First-principles data

We ran GGA-PBEsol on K3WO4F [P-43m, No. 215] and found that its E_f is -2.32 eV per atom.
As measured, unstrained BaF2 (CaF2 type, Fm-3m) has a density of 4.893 g/cm³. When BaF2 [P4/nmm, No. 129] (-1.5% uniaxial strain along [110]) is calculated with HSE, the a-axis lattice constant is 4.034 angstrom, the unit cell dimension c is 6.754 angstrom, the ρ is 5.300 g/cm³, the mean distance to the closest neighbouring atom is 2.609 angstrom, the smallest first-neighbour distance of barium is 2.594 angstrom and the maximum first-shell Ba–neighbour separation r_max is 3.008 angstrom.
When I2Br [C2, No. 5] (+1% uniaxial strain along [100], other dimensions held) is calculated with r²SCAN+D3(BJ), the electron effective mass m* is 0.79 m0.
When CS2 [Pbcn, No. 60] is calculated with r²SCAN+rVV10, the atomic volume is 25.8 Å³ per atom.
When Ga2SeTe2 [Imm2, No. 44] is calculated with GGA-PBEsol, the lowest zone-center optical phonon frequency (negative if imaginary) is 44.00 cm^-1.
We ran GGA-PBEsol on VAu2 [P6/mmm, No. 191] (remark: not the ground state; doubtful) and found that its ρ is 15.30 g/cm³, its mean distance to the closest neighbouring atom is 2.649 angstrom, its a-axis lattice constant is 4.572 angstrom, its unit cell dimension c is 2.668 angstrom and its average nearest-neighbor distance at the 14-coordinate V site is 2.916 angstrom.
We ran LDA on A15 Cr3Ge and found that its electronic density of states near the Fermi level (within about 0.2 eV) is 0.727 states/eV per atom.
When C25H23NS [C2, No. 5] is calculated with HSE06+D3(BJ), the calculated E_g^dir is 2.682 eV.
We ran SevenNet-0 (machine-learned potential) on Mo4Co2CuNi [Pmm2, No. 25] and found that its atomic volume is 13.2 Å³ per atom.
We ran WC on Cu4MnSi2S7 [C2, No. 5] and found that its magnetic moment is 0.36 Bohr magnetons per atom.
When MgNb2Pt4Zn [R-3m] is calculated with GGA-PBEsol, the lowest zone-center optical phonon frequency (negative if imaginary) is -42.83 cm^-1.
When AuSnBi [R-3m, No. 166] is calculated with PET-OMat-S (machine-learned potential) (remark: doubtful: it includes the strain energy of another functional's geometry), the ΔE (vs. I4mm phase) is 15.85 meV/atom.
When CoFe3N4 [Pc] is calculated with MACE-MPA-0 (machine-learned potential), the lowest zone-center optical phonon frequency (negative if imaginary) is 31.43 cm^-1.
When MnFe2Zn [P4/mmm, No. 123] is calculated with GGA-PBEsol (remark: doubtful), the magnetic moment is 0.19 Bohr magnetons per atom.
We ran rVV10 on CuAl2-type FeGe2 and found that its magnetic moment is 0.39 Bohr magnetons per atom.
When RuPtPdCu [F-43m, No. 216] is calculated with MACE-MPA-0 (machine-learned potential) (remark: without LO-TO splitting), the highest Γ-point phonon frequency is 154 cm^-1.
When Ti4AuAsP2 [P-6m2, No. 187] is calculated with r²SCAN, the atomic volume is 16.7 Å³ per atom.
We ran SOGGA on MnFe2MgN [P4/mmm] (+2% biaxial strain in the (001) plane, other dimensions held) and found that its magnetic moment is 0.86 Bohr magnetons per atom.
We ran r²SCAN on Hg3Mg5S7Se [P3m1] (+2% biaxial strain in the (0001) plane, other dimensions held) and found that its electron effective mass m* is 0.18 m0.
When CaGeSe2 [Fd-3m, No. 227] is calculated with HSE, the calculated E_g^dir is 2.450 eV and the median energy of optical transitions is 4.579 eV.
We ran SevenNet-l3i5 (machine-learned potential) on SrLa2TiO6 [R-3] and found that its bulk modulus is 86 GPa.
When Pt3Ni5 [I-4m2, No. 119] is calculated with HSE (remark: doubtful: the cell isn't fully relaxed), the calculated energy band gap is 0.00 eV.
We ran v2-sregTM on NaFeBi2O6 [R3, No. 146] and found that its magnetic moment is 0.50 Bohr magnetons per atom.
We ran GGA-PBEsol on Mo4InAlC2 [P-6m2, No. 187] and found that its E_f is -0.14 eV per atom.